Calculated properties

When ordered Ge1.5Si1.5N4 in Cc is calculated with PBE (remark: doubtful), the hole mass (harmonic mean over directions) is 1.512 m_e.

We ran MS2 on K5CuSe3 in P-62m (remark: doubtful) and found that its hole mass (harmonic mean over directions) is 3.426 m_e.

When K2TaNbO6 in P4/mmm is calculated with rev-vdW-DF2 (remark: doubtful), the hole mass (harmonic mean over directions) is 1.552 m_e.

We ran PBE on thallium arsenic selenide in R3m ((10-10) in-plane biaxial strain of +2%, no out-of-plane cell relaxation) (remark: doubtful) and found that its hole mass (harmonic mean over directions) is 1.015 m_e.

We ran PBEsol on Li2TaNbO6 in Fm-3m (under 5 GPa pressure) (remark: doubtful) and found that its hole mass (harmonic mean over directions) is 1.596 m_e.

We ran PBEsol on LiMg5O3F5 in R3m (remark: doubtful) and found that its hole mass (harmonic mean over directions) is 1.601 m_e.

When Sc2In3AlN6 in Fmmm (Fmmm ordering, 67% unlike pairs) is calculated with RPBE (remark: doubtful), the hole mass (harmonic mean over directions) is 0.613 m_e.

When Pb2HgS3 in P3m1 is calculated with PBEsol, the hole mass (harmonic mean over directions) is 0.801 m_e.

We ran r2SCAN on Al3PAs2 in P3m1 and found that its hole mass (harmonic mean over directions) is 0.300 m_e.

We ran PBEsol on La3Ti2N3O4 in I-4m2 (under 12 GPa pressure) and found that its hole mass (harmonic mean over directions) is 0.552 m_e.

When CdTiSi2O7 in C2 is calculated with revPBE (remark: doubtful), the hole mass (harmonic mean over directions) is 2.420 m_e.

When InAl2P2As in P3m1 is calculated with PBEsol, the hole mass (harmonic mean over directions) is 0.224 m_e.